First-principles data

When tetragonal O9 S2 Sb2 [#92] is calculated with r2SCAN+rVV10, the net magnetic moment μ is 0.00 Bohr magnetons per atom.
We ran r2SCAN+rVV10 on monoclinic Hg4 S6 Si1 [#9] and found that its bulk modulus is 44 GPa.
We ran r²SCAN on Fe2Co2Al7 [C2/m] and found that its equilibrium crystal shape (ECS) elongation is 1.16, its flatness of the Wulff polyhedron is 1.051, its dominant facet family's share of the equilibrium crystal shape (ECS) area is 24 %, its average surface energy γ_avg of the Wulff particle is 1.76 J m⁻², its formation energy E_f of 5 nm NPs is -0.116 eV atom⁻¹ and its equilibrium morphology sphericity is 0.95.
As measured, Ti3AlC2 (P63/mmc) has a band gap of 0 eV (MAX phase, a metal, no gap). We ran HSE06 on alpha-titanium aluminium carbide 312 and found that its theoretical band gap is 0.00 eV.
We ran r²SCAN on monoclinic Li1 O8 Ti4 [#8] and found that its ΔEf is -3.18 eV atom⁻¹.
When cubic Bi1 Ni6 Y12 [#204] is calculated with r²SCAN, the volume is 24.6 A^3/atom.
We ran r²SCAN on the (10-12) face of NiAs-type scandium monotelluride and found that its work function Φ is 3.15 eV.
We ran HSE06 on trigonal Bi4 Sn1 Te7 [#164] and found that its theoretical band gap is 0.67 eV.